First-principles data

Q: What does r2SCAN meta-GGA give for Ti<sub>3</sub>Si (Pm-3m)?
A: The bare Drude plasma energy is 3.64 eV, the lowest plasmon frequency is 17.31 eV, the solar absorptance α<sub>s</sub> (opaque) is 38 %, the T<sub>vis</sub> of a 10 nm film is 22 % and the mean imaginary part of the interband dielectric function from 800 to 2500 nm is 52.

Task: estimate the r2SCAN meta-GGA result for AgGa<sub>5</sub>Al<sub>2</sub> (P1).
Answer: ε<sub>2</sub> at 3 eV excluding the intraband (Drude) term 13 and ε<sub>2</sub> at 5 eV excluding the intraband (Drude) term 2.3

Q: What does r2SCAN+rVV10 give for Sr<sub>2</sub>Pt<sub>3</sub>AgBi<sub>4</sub> (P-4m2)?
A: The absorption cross section per unit volume of a small sphere in water from 400 to 700 nm is 19 μm²/μm³ and the absorption cross section per unit volume of a small sphere in water from 700 to 1350 nm is 6.9 μm²/μm³.

Task: estimate the r2SCAN shifted to the HSE06 gap result for Sr<sub>2</sub>Pb<sub>2</sub>Cu<sub>3</sub>CmO<sub>8</sub> (P2/m).
Answer: zero-frequency electronic refractive index 2.44, electronic contribution to the dielectric constant 5.95, optical constant n at 589 nm 2.73, optical birefringence (λ → ∞) 0.151, birefringence at 589 nm 0.194 and photon energy at which the direct absorption coefficient reaches 1 μm⁻¹ 2.19 eV

Q: What does r2SCAN meta-GGA give for V3Mo2Rh (P4/mmm)?
A: The molybdenum electric field gradient (V<sub>zz</sub>) is 3.78 ×10²¹ V/m², the electric field gradient asymmetry η at the molybdenum nucleus is 0.00, the absolute value of the nuclear quadrupole coupling constant of molybdenum is 2.01 MHz, the frequency of the uppermost Mo NQR line is 0.603 MHz, the rhodium electric field gradient (V<sub>zz</sub>) is -7.53 ×10²¹ V/m² and the electric field gradient asymmetry η at the rhodium nucleus is 0.00.

Task: estimate the r2SCAN meta-GGA result for MnGa<sub>2</sub>Al<sub>6</sub> (P-62m).
Answer: nearest-neighbour Mn–Al distance 2.57 angstrom and nearest-neighbour Ga–Al distance 2.66 angstrom

Q: What does r2SCAN meta-GGA give for Ba<sub>2</sub>Mg<sub>3</sub>AlSn<sub>4</sub> (P-4m2)?
A: The ε<sub>2</sub> at 0.5 eV excluding the intraband (Drude) term is 19, the ε<sub>2</sub> at 0.75 eV excluding the intraband (Drude) term is 10, the ε<sub>2</sub> at 1 eV excluding the intraband (Drude) term is 12, the ε<sub>2</sub> at 1.25 eV excluding the intraband (Drude) term is 12, the ε<sub>2</sub> at 1.5 eV excluding the intraband (Drude) term is 12 and the ε<sub>2</sub> at 2 eV excluding the intraband (Drude) term is 18.

Q: What does r2SCAN meta-GGA give for GdCr<sub>2</sub>Si<sub>2</sub> (I4/mmm) (remark: metallic, and in good metals electrons carry most of the heat)?
A: The Pugh's ductility index (B/G) is 1.41, the speed of sound (longitudinal) is 5.60 km s⁻¹, the speed of sound (transverse waves) is 3.38 km s⁻¹, the Debye sound velocity v<sub>D</sub> is 3.74 km s⁻¹, the θ<sub>D</sub> is 431 K and the minimum lattice thermal conductivity κ<sub>min</sub> is 1.0 W/(m·K).

Task: estimate the r2SCAN meta-GGA result for CaGaSi (P6<sub>3</sub>/mmc).
Answer: Ga 4s orbital occupancy per atom 1.1, centre of gravity of the occupied Ga 4s states with respect to the Fermi energy -7.87 eV, Ga 4p orbital occupancy per atom 2.7, centre of gravity of the occupied Ga 4p states with respect to the Fermi energy -3.64 eV, Si 3p orbital occupancy per atom 3.3 and centre of gravity of the occupied Si 3p states with respect to the Fermi energy -3.38 eV

Q: What does r2SCAN meta-GGA give for La<sub>2</sub>NbO<sub>5</sub> (I4/m)?
A: The incompressibility is 129 GPa.

Task: estimate the r2SCAN+rVV10 result for TlIn<sub>2</sub>I<sub>3</sub> (P2<sub>1</sub>/m).
Answer: mean net atomic charge of Tl from Bader analysis 0.56 e, mean net atomic charge of In from Bader analysis 0.61 e and mean net atomic charge of I from Bader analysis -0.59 e

Q: What does r2SCAN+rVV10 shifted to the HSE06 gap give for ZrSnS4 (C2/m)?
A: The RI at 589 nm (vibration direction 42° from a) is 2.81, the refractive index n along [010] at λ = 589 nm is 3.59 and the refractive index (589 nm, 15° from c) is 3.77.

Task: estimate the r2SCAN meta-GGA result for W<sub>2</sub>MoMn<sub>5</sub>B<sub>2</sub> (P4/mbm).
Answer: density of electronic states at ε<sub>F</sub> 0.58 per eV per atom

Task: estimate the r2SCAN+rVV10 result for KHf<sub>2</sub>Te<sub>4</sub> (C2/m).
Answer: nearest-neighbour Hf–Te distance 2.88 angstrom and nearest-neighbour K–Te distance 3.46 angstrom

Q: What does r2SCAN meta-GGA give for Ca2GeN (Cmcm)?
A: The ε<sub>2</sub> at 0.5 eV excluding the intraband (Drude) term is 2.0, the ε<sub>2</sub> at 0.75 eV excluding the intraband (Drude) term is 9.3, the ε<sub>2</sub> at 1 eV excluding the intraband (Drude) term is 9.3, the ε<sub>2</sub> at 1.25 eV excluding the intraband (Drude) term is 6.8, the ε<sub>2</sub> at 1.5 eV excluding the intraband (Drude) term is 5.4 and the ε<sub>2</sub> at 2 eV excluding the intraband (Drude) term is 6.2.

Task: estimate the r2SCAN meta-GGA result for ScPt (Cmcm).
Answer: avg. Bader vol. (Sc) 10.2 Å^3 and avg. Bader vol. (Pt) 26.0 Å^3

Q: What does r2SCAN meta-GGA give for Ca3Zn9Al2 (Immm)?
A: The mean net atomic charge of Ca from Bader analysis is 1.35 e, the mean net atomic charge of Zn from Bader analysis is -0.58 e and the mean net atomic charge of Al from Bader analysis is 0.56 e.

Task: estimate the r2SCAN shifted to the HSE06 gap result for perovskite LaWN<sub>3</sub>.
Answer: refractive index perpendicular to the c axis at 589 nm 3.89 and refractive index at 589 nm for light polarized along c 3.38

Q: What does r2SCAN meta-GGA give for ordered Mg<sub>0.5</sub>Zn<sub>0.5</sub>Se (P3m1)?
A: The dE_g/dP is 47.1 meV/GPa, the calculated change in band gap per unit volumetric strain is -2.45 eV, the calculated rate of change of the minimum vertical gap with the natural logarithm of volume is -2.45 eV and the inverse volume compressibility is 52.0 GPa.

Q: What does r2SCAN meta-GGA give for Ti<sub>3</sub>PdAl<sub>2</sub>C (Fd-3m)?
A: The bare plasma frequency ω<sub>pl</sub> is 1.56 eV, the Fermi velocity v<sub>F</sub> (rms) is 1.14 ×10⁵ m/s and the product of electrical resistivity ρ and carrier mean free path λ is 26.0 ×10⁻¹⁶ Ω m².

Task: estimate the r2SCAN+U result for NaMoSi<sub>2</sub>O<sub>6</sub> (C2/c).
Answer: effective mass of electrons 3.00 m0

Q: What does r2SCAN meta-GGA give for TiPtCu<sub>2</sub> (P2<sub>1</sub>/m)?
A: The Ti 3d orbital occupancy per atom is 2.9, the centre of gravity of the occupied Ti 3d states with respect to the Fermi energy is -2.56 eV, the Pt 5d orbital occupancy per atom is 9.0, the centre of gravity of the occupied Pt 5d states with respect to the Fermi energy is -4.18 eV, the Cu 3d orbital occupancy per atom is 9.7 and the centre of gravity of the occupied Cu 3d states with respect to the Fermi energy is -3.29 eV.

Task: estimate the r2SCAN meta-GGA result for Hf<sub>3</sub>TcRu<sub>2</sub> (P4/mmm).
Answer: calculated electronic band gap E<sub>g</sub> with SOC included 0.00 eV

Q: What does r2SCAN meta-GGA give for Sr<sub>3</sub>Pd<sub>4</sub>Zn<sub>2</sub> (C2/m)?
A: The cell volume per atom is 22.8 Å3/atom.